Calculated properties

When tungsten(IV) sulfide (#194) (2H structure, tensile strain applied along [2-1-10], other strain components free to relax) is calculated with r2SCAN+rVV10 (remark: the structure may change to another form before the highest stress), the interatomic distance of the most elongated W-S neighbor pair at 17.2% strain in tension is 2.505 Å, the interatomic distance of the most elongated W-S neighbor pair at 17.5% strain in tension is 2.505 Å, the interatomic distance of the most elongated W-S neighbor pair at 17.8% strain in tension is 2.509 Å, the interatomic distance of the most elongated W-S neighbor pair at 18.1% strain in tension is 2.511 Å, the interatomic distance of the most elongated W-S neighbor pair at 18.8% strain in tension is 2.515 Å and the interatomic distance of the most elongated W-S neighbor pair at 19.4% strain in tension is 2.518 Å.